## TiW(110) [bcc (110)] on top of KErTe2(10-14)
r2SCAN+rVV10 with HSE06 band edges results
remark: this method failed a lab check: a barrier's change between two metals on one substrate; 4f levels left out
n-SBH: 0.17 eV
p-SBH: 1.48 eV

## Nb6C5 on an In2AsP(001) substrate
r2SCAN with HSE06 band edges results
remark: this method failed its lab check
n-SBH: -0.18 eV
p-SBH: 0.93 eV

## Nb3Ga on InP(110)
r2SCAN with HSE06 band edges results
remark: this method failed its lab check
n-SBH: -0.02 eV
p-SBH: 1.36 eV

## amorphous Sc0.7B0.3O1.5 gate dielectric on 4H-SiC
r2SCAN with hybrid band edges results
remark: a learned potential made the glass; this method failed a lab check: barrier for electrons
band offset CBM(Sc0.7B0.3O1.5) − CBM(4H-SiC): 1.109 eV

## K(110) on top of trigonal SiO2(10-10)
r2SCAN+rVV10 with HSE06 band edges results
remark: this method failed a lab check: a barrier's change between two metals on one substrate
n-SBH: 3.13 eV
p-SBH: 4.74 eV

## GdSi2 on Si(001), with segregated Sr
r2SCAN with HSE06 band edges results
remark: this method failed its lab check; 4f levels left out
n-SBH: 0.48 eV
p-SBH: 0.64 eV

## AuCu3 on a BP(110) substrate
r2SCAN with HSE06 band edges results
remark: this method failed its lab check
n-SBH: 1.22 eV
p-SBH: 0.73 eV

## P4/mmm TiAl(101) on Cmc21 Gd3GaO6(110)
r2SCAN+rVV10 with HSE06 band edges results
remark: this method failed a lab check: a barrier's change between two metals on one substrate; 4f levels left out
n-SBH: 1.64 eV
p-SBH: 3.69 eV